Calculated properties

WSi₂(110) on top of AlSb(111)B, lattice match 3 was studied in r²SCAN+rVV10 with HSE06 band edges (remark: this method failed a lab check: a barrier's change between two metals on one substrate), where its n-type SBH equals 0.696 eV and its p-type SBH equals 0.858 eV.
Within r²SCAN+rVV10 with HSE06 band edges, Mo₂C(101) on top of tetragonal ZrO₂(101) (remark: this method failed a lab check: a barrier's change between two metals on one substrate) is found to have an n-type SBH of 1.91 eV and a p-type SBH of 3.78 eV.
ML WSi₂N₄ supported on Al(111) was studied in r²SCAN+rVV10 with HSE06 band edges (remark: this method failed a lab check: a barrier's change between two contacts, against spectra), where its n-type SBH equals 0.800 eV and its p-type SBH equals 1.89 eV.
Fd-3m HfW2(110) on F-43m ZrCoBi(110) was studied in r²SCAN+rVV10 with HSE06 band edges (remark: this method failed a lab check: a barrier's change between two metals on one substrate), where its n-type SBH equals 0.508 eV and its p-type SBH equals 0.788 eV.
Within r²SCAN with HSE06 band edges, a ScSi/Si(110) stack (remark: this method failed a lab check: a barrier's change between two nitrides or other such compounds on Si or Ge) is found to have an n-type SBH of 0.433 eV and a p-type SBH of 0.686 eV.
Within r²SCAN+rVV10 with HSE06 band edges, Pt(100) on top of SrMoO₄(001) (remark: this method failed a lab check: a barrier's change between two metals on one substrate) is found to have an n-type SBH of 1.39 eV and a p-type SBH of 3.80 eV.
Within r²SCAN+rVV10 with HSE06 band edges, Ti(10-11) on top of Bi₁₂GeO₂₀(110) (remark: this method failed a lab check: a barrier's change between two metals on one substrate) is found to have an n-type SBH of 1.11 eV and a p-type SBH of 2.26 eV.
ML HfSe₂ supported on Pt(111) was studied in r²SCAN+rVV10 with HSE06 band edges (remark: this method failed a lab check: a barrier's change between two contacts, against spectra), where its n-type SBH equals 0.451 eV and its p-type SBH equals 0.685 eV.
Within r²SCAN+rVV10 with HSE06 band edges, Ti₃Al(10-10) on top of PbO(100) (remark: this method failed a lab check: a barrier's change between two metals on one substrate) is found to have an n-type SBH of 0.462 eV and a p-type SBH of 2.44 eV.
Within r²SCAN with HSE06 band edges, a Ru₂Si/InAlP₂(110) stack (remark: this method failed a lab check: a barrier's change between two contacts on one III–V crystal; this method failed a lab check: a barrier's change between two nitrides or other such compounds on Si or Ge) is found to have an n-type SBH of 0.931 eV and a p-type SBH of 1.30 eV.
PtGe(001) on top of hexagonal Si₃N₄(10-10) was studied in r²SCAN+rVV10 with HSE06 band edges (remark: this method failed a lab check: a barrier's change between two metals on one substrate), where its n-type SBH equals 3.98 eV and its p-type SBH equals 1.81 eV.
ML ZrSe₂ supported on HfN(100) was studied in r²SCAN+rVV10 with HSE06 band edges (remark: this method failed a lab check: a barrier's change between two contacts, against spectra), where its n-type SBH equals 0.189 eV and its p-type SBH equals 0.853 eV.
Within r²SCAN with HSE06 band edges, CoSi on Si(111) is found to have an n-type SBH of 0.517 eV and a p-type SBH of 0.602 eV. When CoSi on Si is measured, the Schottky barrier for electrons is 0.68 eV (n-type Si) and the Schottky barrier for holes is 0.38 eV (p-type).
Ba₂Nb₅O₉(001) on top of K₂Te(111) was studied in r²SCAN+rVV10 with HSE06 band edges (remark: this method failed a lab check: a barrier's change between two metals on one substrate), where its n-type SBH equals 0.869 eV and its p-type SBH equals 1.91 eV.
P-3m1 PtSe2(0001) on P-3m1 MgBr2(0001) was studied in r²SCAN+rVV10 with HSE06 band edges (remark: this method failed a lab check: a barrier's change between two metals on one substrate), where its n-type SBH equals 2.33 eV and its p-type SBH equals 3.13 eV.
Within r²SCAN+rVV10 with HSE06 band edges, LiZn(111) on top of CdF₂(111) (remark: this method failed a lab check: a barrier's change between two metals on one substrate) is found to have an n-type SBH of 0.268 eV and a p-type SBH of 4.96 eV.